Calculated properties

CdO₂Pd (P4/mmm) / DFT (LDA) / average DOS within approximately ±0.2 eV of the Fermi level 0.419 states/eV per atom / Fermi-surface average of v_F 3.753 10⁵ m/s
NbC (P63/mmc), on the lattice of NbN / RPBE / average DOS within approximately ±0.2 eV of the Fermi level 0.227 states/eV per atom
ilmenite CoMnO₃ / DFT-PBEsol (remark: not the ground state) / average DOS within approximately ±0.2 eV of the Fermi level 0.802 states/eV per atom / spin polarization around the Fermi energy -50.21 % / largest local spin magnetic moment μ_spin 2.746 μB
CaNbO₂S (P4/mmm) / DFT-PBE / average DOS within approximately ±0.2 eV of the Fermi level 0.270 states/eV per atom / Voigt–Reuss–Hill shear modulus 55.55 GPa / E_Hill 145.5 GPa / c11 342.9 GPa / c12 93.00 GPa / c13 39.83 GPa
AgGeY (P6̄2m) / TPSS / average DOS within approximately ±0.2 eV of the Fermi level 0.148 states/eV per atom
Ag₂Cu₂SeTe (P4mm) / DFT-r2SCAN / average DOS within approximately ±0.2 eV of the Fermi level 0.067 states/eV per atom
Co₃NiSi₄ (R3), pressure: 3 GPa / DFT-PBE / average DOS within approximately ±0.2 eV of the Fermi level 0.386 states/eV per atom
PTa (P6̄m2), using the MoP cell parameters / DFT-PBE / average DOS within approximately ±0.2 eV of the Fermi level 0.153 states/eV per atom / Fermi-surface average of v_F 4.526 10⁵ m/s
Co₅NbTa₂Ti₂ (P4/mmm), +1.5% (110) biaxial strain / DFT-r2SCAN / average DOS within approximately ±0.2 eV of the Fermi level 1.052 states/eV per atom
Hf₄Nb (P3̄m1), pressure: 0.5 GPa / DFT (LDA) / average DOS within approximately ±0.2 eV of the Fermi level 0.916 states/eV per atom
CaISb (Fmmm) / DFT-PBE / average DOS within approximately ±0.2 eV of the Fermi level 0.491 states/eV per atom
Co₂Mo (Fd3̄m), -1.2% (001) biaxial strain / rev-vdW-DF2 / average DOS within approximately ±0.2 eV of the Fermi level 1.724 states/eV per atom / spin polarization around the Fermi energy -13.01 % / largest local spin magnetic moment μ_spin 0.425 μB
HgRbSe (Cmcm) / WC / average DOS within approximately ±0.2 eV of the Fermi level 0.894 states/eV per atom
Si₃SnTi₂V₂ (Pm), using the Ti₂V₂Si₃Ge cell parameters / DFT-r2SCAN / average DOS within approximately ±0.2 eV of the Fermi level 0.616 states/eV per atom
Ge₂SiSn (R3m) / PW91 / average DOS within approximately ±0.2 eV of the Fermi level 0.040 states/eV per atom
SnSi7 (P3m1), -1% biaxial strain in the (0001) plane / DFT-PBEsol / average DOS within approximately ±0.2 eV of the Fermi level 0.110 states/eV per atom / strain energy E_s 2.489 meV/atom / direction-averaged in-plane stress σ_ip (positive for tension) -1.906 GPa